Calculated properties

| crystal | case | functional | remark | reactive adsorption energy from the gas (negative if exothermic) [eV] |
|---|---|---|---|---|
| CO adsorbed on α-cristobalite SiO2(101) with 4.9 Si-CH3 per nm² | coverage 0.61 per nm², reacted: C2H3O (with CH3 from the surface, on Si) | HSE06-D3//r²SCAN+rVV10 | not checked against measurements; other products may be lower | -0.17 |
| dimethylaluminium chloride adsorbed on adsorbate-free W(110) | coverage 0.88 per nm², reacted: split into AlC2H6 (on W) and Cl (on W), 1 Al-Cl bond opened | rev-vdW-DF2 | the same calculation in r2SCAN+rVV10 missed its lab check; counts from the monomer, though the vapour can be largely dimers; other products may be lower | -2.43 |
| MoO<sub>2</sub>Cl<sub>2</sub> adsorbed on the hydroxylated bixbyite Y<sub>2</sub>O<sub>3</sub> (111) surface (3.1 bridging OH nm⁻²) | coverage 0.52 per nm², reacted: split into MoO2Cl (on O and Y) and Cl (on Y), 1 Mo-Cl bond opened | ωB97M-V//r²SCAN+rVV10 | not checked against measurements; other products may be lower | -3.37 |
| ClF<sub>3</sub> on the bare p(2×2)-reconstructed Ge(100) surface with buckled dimers | coverage 0.78 per nm², reacted: split into Cl (on Ge) and 3 × F (on Ge), 3 Cl-F bonds opened | rev-vdW-DF2//r²SCAN+rVV10 | the same calculation in r2SCAN+rVV10 missed its lab check | -10.12 |
| GaMe3 adsorbed on chlorinated rutile TiO2(110), with 2.6 terminal Cl and 2.6 bridging Cl per nm² | coverage 0.87 per nm², reacted: split into GaCH3 (on Cl and O) and C2H6 (unbound), 2 Ga-C bonds opened and 1 C-C bond formed | RPBE-D3//r²SCAN+rVV10 | not checked against measurements; electrons probably enter the slab's conduction band, so it's sensitive to the cell and method; depends on the slab's thickness; other products may be lower | -2.49 |
| XeF2 adsorbed on bare AlN(10-10) | coverage 1.08 per nm², reacted: split into Xe (on Al) and 2 × F (on Al), 2 Xe-F bonds opened | RPBE-D3//r²SCAN+rVV10 | not checked against measurements | -6.30 |
| CH<sub>3</sub> on H-terminated Si<sub>0.5</sub>Ge<sub>0.5</sub>(100)-(2×1), with one H per dimer atom | coverage 0.82 per nm², reacted: CH4 (with H from the surface, unbound) | rev-vdW-DF2//r²SCAN+rVV10 | not checked against measurements; one random arrangement of the alloy; other products may be lower | -1.82 |
| O<sub>2</sub> on clean C54-TiSi<sub>2</sub>(001) | coverage 0.64 per nm², reacted: split into 2 × O (on Si and Ti), 1 O-O bond opened | rev-vdW-DF2 | not checked against measurements; the thin slab distorts; the surface is metastable, as it has a lower form; other products may be lower | -8.04 |